1. ZrNi5Pt3 [Imm2]: r2SCAN average distance between Ni and its 12 nearest neighbours 2.654 angstrom
2. monoclinic Ni₃Pt₂Si₂ [C2/m]: r2SCAN average distance between Ni and its 12 nearest neighbours 2.592 angstrom
3. orthorhombic CuMnNi₃Pd₄ [Fmm2]: PBEsol average distance between Ni and its 12 nearest neighbours 2.601 angstrom
4. Ti3Ni5 [Amm2]: PBEsol average distance between Ni and its 12 nearest neighbours 2.580 angstrom
5. orthorhombic CoNi₄RuTa₂ [Cmmm]: r2SCAN average distance between Ni and its 12 nearest neighbours 2.597 angstrom
6. orthorhombic NiPt₇Zr [Fmm2]: r2SCAN average distance between Ni and its 12 nearest neighbours 2.758 angstrom